Calculated properties

DFT (PBEsol) run on Y5CuGa4 (No. 123) finished: density of states within about 0.2 eV of the Fermi energy = 0.624 states/eV per atom
DFT (LDA) run on Au3Sb2(11-20) surface (No. 166), 7.9 Å film finished: density of states within about 0.2 eV of the Fermi energy = 0.546 states/eV per atom
r2SCAN+D3(BJ) run on SnPtO4 (No. 12), two-dimensional crystal, 3 layers finished: ionisation energy = 7.67 eV
BLYP run on NaCuMnSe2 (No. 8) finished: calculated widest DOS gap near the Fermi level EF = 0.804 eV, calculated electronic gap between occupied and empty levels = 0.804 eV
hybrid DFT (HSE06) run on V2PdAgS4 (P-3m1) (remark: doubtful: it includes the strain energy of another functional's geometry) finished: ΔHf = -0.83 eV/atom
DFT (r2SCAN) run on In4GaBAs6 (No. 6) finished: ΔHf = -0.20 eV/atom
DFT (r2SCAN) run on Pt2AgB (No. 160) finished: cell parameter a = 3.121 Å, unit cell dimension c = 20.44 Å, mass per unit volume = 14.70 g/cm^3, average nearest-neighbor distance ⟨dNN⟩ = 2.328 Å, minimum atomic pair distance r_min = 2.147 Å
optPBE-vdW run on CoPtCu4(10-10) surface (No. 164), 9.0 Å film finished: magnetic moment per atom = 0.26 μB per atom
DFT (LDA) run on chalcopyrite copper indium ditelluride, substitutional tantalum impurity at the indium site, 1 in 8 (remark: doubtful: it includes the strain energy of another functional's geometry) finished: substitution energy E_sub = 2.84 eV
vdW-DF3-opt2 run on Mg2Pt3Si (No. 166), neutral vacancy on the magnesium sublattice, 24-atom cell finished: density of states within about 0.4 eV of the Fermi energy = 0.280 states/eV per atom
PBEsol+DMFT run on FePd5 (No. 65) finished: calculated energy gap = 0.00 eV
rMS-RPBEl run on bismuth orthoniobate (No. 15) finished: calculated widest DOS gap near the Fermi level EF = 2.712 eV, calculated electronic gap between occupied and empty levels = 2.712 eV [lab value: BiNbO4 (phase not stated): band gap = 3.5 eV]
hybrid DFT (HSE06) run on Sr2FeTaO6, slab model of the (010) surface, about 11 Å thick, with S for the outermost O (remark: doubtful: the result may owe much to the strain of another method's geometry) finished: maximum spin magnetic moment on a single atom = 4.152 Bohr magnetons
DFT (r2SCAN) run on MgZnCo4S8 (F-43m), neutral Cu interstitial, 28-atom cell finished: calculated widest DOS gap near the Fermi level EF = 0.568 eV, calculated electronic gap between occupied and empty levels = 0.000 eV
AM05 run on Ti2In5 (P4/mbm), Ta substituting for Ti, 1 in 8 finished: density of states within about 0.4 eV of the Fermi energy = 0.636 states/eV per atom
r2SCAN-L run on NiAs-type TiSe (P63/mmc), Ru substituting for Ti, 1 in 18 finished: density of states within about 0.4 eV of the Fermi energy = 0.807 states/eV per atom
DFT (LDA) run on Cu3PSe4 (Pmn21), Pb substituting for Cu (site 1 of 2), 1 in 12 finished: calculated electronic gap between occupied and empty levels = 0.000 eV
DFT (PBEsol) run on Zn3Ta2O8 (No. 15), substitutional copper impurity at the zinc site (site 2 of 2), 1 in 6 finished: substitution energy E_sub = 2.55 eV
DFT (r2SCAN) run on Mn2Fe2Co(010) surface (No. 69), 7.9 Å film finished: magnetic moment per atom = 3.06 μB per atom
r2SCAN+D3(BJ)-ATM run on Rh2In5 (No. 12) finished: density of states within about 0.4 eV of the Fermi energy = 0.311 states/eV per atom
MACE-MPA-0 (machine-learned potential) run on lutetium oxyselenide (No. 194) finished: elastic constant C44 = 70.83 GPa, Poisson's ratio νH in the Hill approximation = 0.262, longitudinal acoustic velocity (polycrystalline average) = 4.717 km/s, polycrystalline transverse sound velocity = 2.679 km/s, Debye temperature from elastic constants = 351.1 K
HSEsol run on Ti4Nb3(101) surface (No. 139), 9.7 Å film finished: density of states within about 0.2 eV of the Fermi energy = 1.092 states/eV per atom
SevenNet-l3i5+D3(BJ) (machine-learned potential) run on In6AlGaSb8 (No. 38) finished: longitudinal acoustic velocity (polycrystalline average) = 3.340 km/s, polycrystalline transverse sound velocity = 1.547 km/s, Debye temperature from elastic constants = 161.2 K
EAM (force field) run on PtCoCu2 (No. 119) finished: volume per atom = 11.9 Å³/atom